Calculated properties

When the reaction O-H* + HfCp(NMe2)3 → O-Hf(C5H5)(NMe2)2* + HNMe2 (HfCp(NMe2)3 = (cyclopentadienyl)tris(dimethylamido)hafnium) at a full inhibitor layer of benzotriazole (bound by benzotriazole + OH* → C6H4N3* + H2O; 2.1 per nm²) on OH-terminated amorphous SiO₂ (4.1 OH nm⁻²) (lateral cell area 1.45 nm², under 10 Pa of gas) is calculated with transition-state theory on r2SCAN+rVV10 (remark: not checked against measurements; from a constrained structure, not a true saddle; one patch of a glass that a learned potential made; the slab has a lower form; the top may be a constrained point on the way into the layer; with estimated vibrations), the lg(r_net / s⁻¹) per site, competing pathways excluded, T = 150 °C is 2.9, the lg(r_net / s⁻¹) per site, competing pathways excluded, T = 250 °C is 1.7 and the lg(r_net / s⁻¹) per site, competing pathways excluded, T = 350 °C is 1.0. We ran RPBE//rev-vdW-DF2 on the elementary step CH₃NH* → CH₃* + NH* over the Si termination of C49-TiSi₂(021) indexed with a < c < b (remark: not checked against measurements) and found that its ΔE_rxn (species adsorbed separately) is -0.47 eV.